Calculated properties

Compound & Case & Method & Remark & Result \\
\hline
α-cristobalite SiO$_2$(101) with 4.9 single Si-OH groups per nm² & reaction O-H* + Ir(MeCp)(chd) → O-Ir(chd)* + MeCpH (first ligand exchange; chd = 1,3-cyclohexadiene), 1.63 nm² cell & RPBE//r2SCAN+rVV10 & not checked against measurements & E$_{ads}$ before reaction (negative = bound) 0.30 eV; ΔE$_{rxn}$ from the separated reactants to the separated products 1.34 eV; overall reaction energy at the best site found, separated reactants to separated products 1.26 eV; reaction energy excluding product desorption (separated reactants to adsorbed products) 1.35 eV; E$_{des}$ of the gaseous product -0.01 eV \\
Cl-terminated Si(001)-(2×1) except at the reaction site & reaction PH3(g) → PH2* + H* (dissociative adsorption) at the two atoms of one dimer (bare Si and bare Si), 2.36 nm² cell & RPBE//r2SCAN+rVV10 & not checked against measurements & E$_{ads}$ before reaction (negative = bound) -0.82 eV; reaction energy relative to the separated reactants -1.83 eV \\